At the GGA-PBE level, yttrium orthoferrite [Pm-3m] (remark: doubtful: it includes the strain energy of another functional's geometry) shows a ΔH_f of -2.17 eV atom⁻¹. According to GGA-PBE, MgCdTi2O6 [R3] (+2.4% uniaxial strain along [1-100]) has a cell volume per atom of 11.4 A^3/atom. According to MS2, Cu2CdGeO4 [I4mm] has a calculated VBM–CBM gap of 0.00 eV. According to r²SCAN, PbGeSi4N8 [Pm] has a calculated VBM–CBM gap of 1.91 eV.